DFT results

According to SG4, Al$_{3}$CuPtNi [Pmm2, orthorhombic] (at p = 5 GPa) has an electronic DOS in a window of about ±0.2 eV centered on the Fermi energy of 0.420 states/eV per atom.